{"compound": "diamond cubic Si", "space_group": "Fd-3m", "system": "Al on Si's site next to Zn on Si's site, charge 0, spin 1/2, about Cs symmetry, nucleus: Si with 3 Si at 2.34 to 2.37 Å and 1 Al at 2.41 Å, 4.52 Å from the atom with the most spin, mean of 2 alike", "method": "DD-PBE0 on HSE06 geometries", "remark": "the cell is far too small for this state", "spin-up minus spin-down electron count in the atom's Voronoi cell [electrons]": 0.021}
{"compound": "3C-silicon carbide", "system": "point defect Vac_Si, 3C polytype, charge +1, spin 1/2, about C2v symmetry, nucleus: Si with 4 C at 1.87 to 1.90 Å, 3.72 Å from the atom with the most spin, mean of 2 alike", "method": "PBEsol on HSE06 geometries", "remark": "a lower, rearranged state exists; the state is in doubt; may be spin-contaminated", "spin-up minus spin-down electron count in the atom's Voronoi cell [electrons]": -0.002}
{"compound": "monoclinic HfO2", "space_group": "P21/c", "system": "F on O's site, charge 0, spin 1/2, on the O site with 3 Hf at a mean 2.08 Å, about C1 symmetry, nucleus: Hf with 7 O at 2.04 to 2.26 Å, 5.66 Å from the atom with the most spin", "method": "DFT-HSE06", "spin-up minus spin-down electron count in the atom's Voronoi cell [electrons]": 0.010, "net s-electron spin within the atom's projector augmented-wave sphere [electrons]": 0.001, "integrated d spin density inside the atomic PAW sphere [electrons]": 0.009}